PrAlO$_{3}$ [Pbcm] was studied in DFT (r2SCAN) (remark: 4f levels left out), where its computed smallest direct gap equals 4.14 eV.
Cs$_{2}$MnSe$_{2}$ [Pccm] was studied in hybrid DFT (HSE06), where its computed band-gap energy equals 2.18 eV.
AgBiS$_{2}$ [P3m1] was studied in DFT (r2SCAN), where its shear modulus of elasticity equals 15 GPa and its E-modulus equals 41 GPa.
Within hybrid DFT (HSE06), Ta$_{2}$O$_{5}$ [Pnma] is found to have a computed band-gap energy of 4.53 eV. In experiments on Ta2O5 (phase not stated), the band gap is 4.0 eV.